DFT results

intermediate in the aqueous cleavage of the Ge-Ge bond of GeH(GeH3)(OH)-GeH3 (a cluster model of germanium) by water, 3 further explicit waters, in pure water, direct path with no adduct; at this point: with the bond broken and a new group on the center; B3LYP-D4/C-PCM; Ge(central)–Ge(leaving) bond length: 4.187 Å
the first transition state in the aqueous oxidation of the Ge-Ge bond of Ge(GeH3)(OH)2-GeH3 (a cluster model of germanium) by ClO⁻, 3 further explicit waters, etchant at 1 mol/L, multistep oxidation; at this point: Ge-O forms; B3LYP-D4/C-PCM; Ge(central)–Ge(leaving) bond length: 2.446 Å; imag. freq. (abs. value): 58 cm^-1; length of the forming Ge–O bond: 2.709 Å; bond angle between the attacking and departing groups: 79 °
first transition state in the aqueous cleavage of the Ge-Ge bond of Ge(GeH3)(OH)2-GeH3 (a cluster model of germanium) by NH3, 3 further explicit waters, etchant at 1 mol/L, direct path with no adduct; at this point: Ge-N forms and Ge-Ge breaks; B3LYP-D4/C-PCM; Ge(central)–Ge(leaving) bond length: 3.541 Å; imag. freq. (abs. value): 47 cm^-1; length of the forming Ge–N bond: 1.990 Å; bond angle between the attacking and departing groups: 164 °
the third transition state in the aqueous cleavage of the Ge-Ge bond of Ge(GeH3)F2-GeH3 (a cluster model of germanium) by HF2⁻, 3 further explicit waters, etchant at 1 mol/L, associative path; at this point: 2 H transfers; B3LYP-D4/C-PCM; Ge(central)–Ge(leaving) bond length: 5.756 Å; imag. freq. (abs. value): 128 cm^-1